DFT results

r2SCAN+rVV10 predicts that the reaction MoF6 → MoF5* + F* at a full inhibitor layer of acetylacetone (enol) (bound by Hacac → C5H7O2* + ½ H2; 3.4 per nm²) on clean (100) surface of TiN (1.78 nm² cell) has a d(Mo–F) of the reacting pair at the TS of 2.52 Å and a d(F–Ti) of the reacting pair at the TS of 1.86 Å.